DFT results

We ran PET-OMAD-S (machine-learned potential) on Zn6WO8 [Fm-3m] (at 6 GPa) and found that its atomic volume is 10.3 Å3/atom. When PtHfS4 [P2/m] (+3% uniaxial strain along [100]) is calculated with PET-MAD-S 1.6+D3(BJ) (machine-learned potential), the atomic volume is 21.0 Å3/atom. We ran rev-vdW-DF2 on ordered WReSe0.5Te3.5 [Pm] and found that its atomic volume is 25.2 Å3/atom. We ran PBE on Na5FBr4 [I4/mmm] and found that its atomic volume is 27.0 Å3/atom. We ran MS2 on Al3P2As [P3m1] and found that its atomic volume is 21.3 Å3/atom. We ran rev-vdW-DF2 on InAuCs2Br6 [Fm-3m] (at 0.5 GPa) and found that its atomic volume is 33.4 Å3/atom. We ran PW91 on ordered Hf0.25Ti0.75Si0.5Ge0.5 [Pm] and found that its atomic volume is 16.3 Å3/atom. We ran EAM (force field) on Ni2CoFe [Fm-3m] and found that its atomic volume is 11.3 Å3/atom.